Compound, Space group, Method, Calculated band gap including spin-orbit coupling [eV]
tetragonal ZnPdBaSb2, #129, r2SCAN+rVV10, 0.00